Within r2SCAN+rVV10, cubic LiZrPdAl (space group P$\bar{4}$3m) (remark: doubtful: it includes the strain energy of another functional's geometry) is found to have an energy relative to the F-43m order of 144.5 meV/atom.
orthorhombic C$_{5}$H$_{10}$CdN$_{4}$O$_{4}$S$_{2}$ (space group P2$_{1}$2$_{1}$2$_{1}$) (under 6 GPa pressure) was studied in PBEsol+D3(BJ) (remark: doubtful), where its hole mass (harmonic mean over directions) equals 2.696 m_e.